crystal & symmetry & case & method & remark & result \\
\hline
bare Ru(0001) slab & - & C atom (bonded to H, N and C, and to Ru of the surface; one of 2 alike) of intact adsorbed pyridine, adsorbate coverage of 0.99 per nm² & r²SCAN+rVV10 & - & bond length C-H 1.09 Å; bond length C-N 1.38 Å; bond length C-C 1.43 Å; bond length C-Ru (to the surface) 2.48 Å; height above the adsorbate-free surface's top heavy atom 2.1 Å \\
bixbyite-structured In2O3 (111) surface without adsorbates & - & etch step HCl(g) → Cl (on 2 In) + H (on 1 O) (HCl splitting its H-Cl bond, starting over In and O), in-plane cell area of 1.78 nm² & rev-vdW-DF2//r²SCAN+rVV10 & not checked against measurements & reaction energy (from the separated reactants to the product) -2.46 eV \\
Al2IrLi & Fm-3m, #225 & - & PBEsol + Boltzmann transport & the same calculation in r2SCAN missed its lab check & electron mean free path at 295 K, as ρλ over the phonon-limited resistivity 8.91 nm; current-weighted electron mean free path at 295 K 10.3 nm \\
Ge(OH)6²⁻ (aq) & - & S = 0 state in an octahedral environment & B3LYP-D4/C-PCM with 12 explicit outer waters & - & mean bond length from Ge to hydroxide 1.918 Å; mean number of hydrogen bonds donated to the outer waters 3.3; mean number of hydrogen bonds accepted from the outer waters 10 \\
one Nb atom filling a single Si vacancy 0.6 Å beneath the Co/Si-terminated (100) facet of CoSi & - & - & RPBE on rescaled rev-vdW-DF2 geometries & the same calculation in rev-vdW-DF2 missed its lab check on pure metals; the clean slab may be magnetic & substitution energy (Nb taken from solid Nb, Si returned to solid Si) 0.85 eV \\
gaseous Al(NMe2)2 & - & name: bis(dimethylamido)aluminium & ωB97X-D3(BJ) & - & Al-N distance (center to ligand) 1.793 Å; N-Al-N angle 119 degrees \\
amorphous InGaZnO4 (cooled at 270 K/ps) & - & Ga atom (bonded to 5 O; 3.39 Å from the defect) at interstitial H (charge -1; as H on metal; nearest metals Ga at 1.6 Å, Zn at 2.3 Å, Zn at 2.5 Å, In at 3.1 Å and Ga at 3.1 Å) & r²SCAN & not checked against measurements; a learned potential made the glass; usually not the lowest form at this charge; without the cell's charged background, about 0.2 eV higher per unit of positive charge; with the core hole its sign may differ & initial-state Ga 1s binding-energy shift (relative to its element's mean in the defect-free film) -0.28 eV; initial-state Ga 1s binding-energy shift (relative to the same atom without the defect) -0.03 eV \\
Ga(acac)3 on the hydroxylated α-Al2O3(0001) surface with 15.3 bridging OH per square nanometre & - & undissociated, 0.73 molecules/nm² & RPBE-D3//r²SCAN+rVV10 & not checked against measurements & adsorption energy (negative if bound) -1.06 eV \\
dicobalt hexacarbonyl tert-butylacetylene adsorbed on bare Rh(111) & - & coverage 1.01 per nm², intact & r²SCAN+rVV10 & at best metastable, as a reacted form is lower in r2SCAN+rVV10 & net Bader charge on the adsorbate -1.02 e; work function change on adsorption -0.67 eV \\
Si(100)-(2×1), with one Cl on each dimer atom & - & etch step (*Ge)2(*GeCl)SiCl + HCl(g) → (*Ge)(*GeCl)SiCl2 + *GeH (HCl breaking the Si-Ge back bond; Ge in place of three of the site's Si neighbours), 1.18 nm² cell & HSE06-D3(BJ)//r²SCAN+rVV10 & its k-points omit Γ, so the gap may be too wide & calculated gap of the thin slab with its surface states (before the step) 1.95 eV; highest occupied level of the slab (before the step, relative to vacuum) -6.55 eV; lowest unoccupied level of the slab (before the step, relative to vacuum) -4.60 eV; calculated gap of the thin slab with its surface states (at the transition state) 1.95 eV; calculated gap of the thin slab with its surface states (with the products adsorbed) 2.03 eV \\
hydroxylated α-cristobalite SiO2(101) (single silanols, 4.9 OH/nm²) & - & Hf atom (in C6H20HfN3O3Zr; bonded to 3 O, and to 2 O of the surface) of the adsorbed product of the step Hf-O-H* + Zr(NMe2)4 → Hf-O-Zr(NMe2)3* + HNMe2 (earlier: HfCl4 binds at O-H and loses Cl as HCl, then H2O replaces the grafted group's Cl with OH, releasing HCl (three times)), adsorbate coverage of 0.61 per nm² & r²SCAN ΔSCF on r²SCAN+rVV10 geometries & not checked against measurements; the product may have lower forms; less sure, as electrons probably drifted into a level that the hole pulls down; less sure for a transition metal in a compound & core-level Hf 4f7/2 binding-energy shift (relative to Hf bonded to 4 Cl in gaseous HfCl4) -1.84 eV; final-state (screening) part of the Hf 4f7/2 shift (relative to Hf bonded to 4 Cl in gaseous HfCl4) -0.42 eV \\
unimolecular decomposition of CFClI(g) to CFCl(g) and I(g) & - & - & PBE0-D3(BJ)//ωB97X-D3(BJ) & not checked against measurements & bond dissociation energy at 0 K 1.53 eV \\
gas-phase dissociative ionization e⁻ + SiBr(OMe) → Si(OMe)⁺ + Br + 2 e⁻ & - & - & PBE0-D3(BJ)//ωB97X-D3(BJ) & not checked against measurements & thermochemical threshold energy at 0 K 10.29 eV \\
SiH(CH3)3 adsorbed on Mo(110) & - & - & rev-vdW-DF2 & some starts fell apart, so it may be short-lived & zero-point energy change on adsorption -0.03 eV; net Bader charge on the adsorbate -0.08 e; work function change on adsorption (one adsorbate per 1.12 nm²) -0.55 eV; highest harmonic wavenumber of the adsorbate 3019 cm-1 \\
dissociative electron attachment to gas-phase CHI2 yielding I⁻ and CHI & - & - & CCSD(T)//ωB97X-D3(BJ) & not checked against measurements; a ground state's spin is unsure; spin-contaminated & thermochemical threshold energy at 0 K -0.51 eV \\
interstitial H in amorphous In-Ga-O with an In/Ga atomic ratio of 1/1 & - & number of atoms: 180, sample index: 1 & r²SCAN + transition-state theory & a learned potential made the glass; the activation energy is too high, to judge by measurements & activation energy of the defect's diffusivity (charge +1, 100 to 400 °C) 1.34 eV; log10 of the diffusivity's Arrhenius prefactor in cm²/s (charge +1, 100 to 400 °C) -1.7 \\
Sr4Hf3O10 (Ruddlesden-Popper) & - & fully optimized at 0 GPa & LDA & not checked against measurements; the Ruddlesden-Popper cell can't hold tilts that may lower it & energy relative to 3 perovskite SrHfO3 + 1 rock-salt SrO 118.2 meV per formula unit \\
SrTiO3 with the perovskite structure & - & (001) film at +3% biaxial strain, space group Ima2, pseudocubic axes a ≤ b & LDA & not checked against measurements; omits the quantum motion that keeps real SrTiO3 non-polar & mean polar displacement of Ti along a 0.133 Å; mean polar displacement of Ti along b 0.133 Å; mean polar displacement of Ti along c 0.000 Å \\
H atom transfer from adsorbed MoO(OH)Br2 to the Si-terminated Mo3Si(110) surface, leaving MoO2Br2* & - & - & optB88-vdW//rev-vdW-DF2 & the same calculation in rev-vdW-DF2 missed its lab check & activation barrier from the adsorbed reactant 1.25 eV \\
O absorbed interstitially just under the (110) surface of W & - & 1.8 O atoms/nm², lowest-energy site 2.15–4.3 Å below the surface & rev-vdW-DF2 & - & vibrational frequency of O in the fixed host (lowest of three modes) 389 cm⁻¹; vibrational frequency of O in the fixed host (middle of three modes) 585 cm⁻¹; vibrational frequency of O in the fixed host (highest of three modes) 782 cm⁻¹ \\
monoclinic ZrO2, space group P21/c, doped with gadolinium (6.25% of cation sites) and containing 1.56% compensating oxygen vacancies & - & lattice-matched to the polar phase's (001) plane under 0% biaxial strain, own minimum-energy orientation, cation disorder from a single Zr30Gd2O63 SQS & HSE06 on r²SCAN+rVV10 geometries & not checked against measurements; 4f levels left out & calculated band gap (counting any defect levels) 5.24 eV \\
RhSi (001) surface & Pnma, #62 & outer planes as cut: Rh/Rh/Si/Si at depths of 0.0/0.6/1.5/2.3 Å, axes: 5.6 × 3.1 × 6.4 Å & r²SCAN+rVV10//rev-vdW-DF2 & not checked against measurements & work function 4.35 eV \\
the reaction PO* → O* + P* on Al/Ni-terminated NiAl(110) & - & - & harmonic transition-state theory on rev-vdW-DF2 & this method missed its lab check on barriers & log10 of the forward rate constant in s⁻¹ (200 °C) 10.9; log10 of the forward rate constant in s⁻¹ (300 °C) 11.2; log10 of the forward rate constant in s⁻¹ (400 °C) 11.4; log10 of the backward rate constant in s⁻¹ (300 °C, per site at unit coverages) 4.2 \\
gallium zinc oxide (amorphous, 1 Ga per 5 Zn) & - & O atom (bonded to 4 Zn; 2.97 Å from the defect) at interstitial H (charge +1; as a hydroxyl; nearest metals Zn at 2.4 Å, Zn at 2.6 Å, Zn at 2.6 Å, Zn at 3.0 Å and Ga at 3.0 Å) & LAK on r²SCAN geometries & such values missed their lab check; a learned potential made the glass & quadrupole coupling C_Q of ¹⁷O -1.57 MHz \\
third intermediate in the aqueous cleavage of the Hf-O bond of HfF3-OSi(OH)3 (a cluster model of a silicate of Hf) by H3PO4 & - & 3 further explicit waters, etchant at 1 mol/L, a path on which the metal first binds the new group; at this point: with the bond whole and a new group other than water on the metal & B3LYP-D4/C-PCM & - & Hf-O distance (bond to the leaving group) 2.280 Å \\
m-HfO2 & - & point defect S_O, O site, CN = 3 (Hf), d_avg = 2.08 Å, M = 0 μB (q = +6), 1 μB (q = +5), metastable at q = +5 & DD-r²SCAN & it has rearranged away from the named sites; the same atoms are lower as another defect; one charge is never the lowest (negative U); an unsure charge correction; such values missed their lab check & vertical emission energy if radiative (electron capture at charge +6) 1.63 eV; vertical photoionization energy (electron release from charge +5) 6.16 eV \\
Cl at the coincidence interface of Cu(111) with Si-terminated 3C-SiC(111) & - & one solute atom per 0.72 nm², matched at 13:9 surface cells, rotated by 13.9°, SiC strained by -1.4% and -1.4% & r²SCAN & not checked against measurements; an idealized interface, with no sites tried inside the SiC & segregation energy from a substitutional site in bulk Cu (negative if bound) (most stable site) -1.56 eV \\
gaseous MoO(acac) & - & name: (acetylacetonato)oxomolybdenum & ωB97M-V//ωB97X-D3(BJ) & a ground state's spin is unsure & ground-state spin multiplicity 2 \\
the gas-phase reaction AlEtCl2 → AlHCl2 + C2H4 & - & - & ωB97M(2)//PBE0-D3(BJ) & not checked against measurements & reaction enthalpy at 298 K 130.0 kJ/mol \\
isolated neutral Mg–Tl atom pair & - & pair energy minus the sum of the isolated-atom energies, lowest state found & scalar-relativistic MP2 & not checked against measurements & interaction energy (0.45 Å apart) 2006.6 eV; interaction energy (0.5 Å apart) 1461.3 eV; interaction energy (0.6 Å apart) 816.9 eV; interaction energy (0.7 Å apart) 489.2 eV \\
a-InGaZnO (In:Ga:Zn = 3:1:1) & - & Ga atom (neighbours O at 1.85, 1.85 and 1.86 Å; H at 1.59 Å; nearest metal Ga at 3.22 Å; 1.59 Å from the defect) at an O vacancy holding one H (charge +1; as H on metal; the missing O was bonded to 2 In, 1 Ga and 1 Zn; nearest metals Ga at 1.9 Å, In at 2.4 Å, In at 2.5 Å, Zn at 2.6 Å and In at 3.4 Å) & LAK on r²SCAN geometries & such values missed their lab check; a learned potential made the glass & quadrupole coupling C_Q of ⁷¹Ga 10.8 MHz; field-gradient asymmetry η 0.52 \\
the gas-phase protolysis TiF4 + N2H4 → Ti(NH2NH)F3 + HF & - & - & transition-state theory with Eckart tunneling on ωB97M-V//ωB97X-D3(BJ) & this method missed its lab check on rates & log10 of the rate constant in cm³ molecule⁻¹ s⁻¹ (100 °C, high-pressure limit) -19.2; log10 of the rate constant in cm³ molecule⁻¹ s⁻¹ (200 °C, high-pressure limit) -18.0; log10 of the rate constant in cm³ molecule⁻¹ s⁻¹ (300 °C, high-pressure limit) -17.3; log10 of the rate constant in cm³ molecule⁻¹ s⁻¹ (400 °C, high-pressure limit) -16.7 \\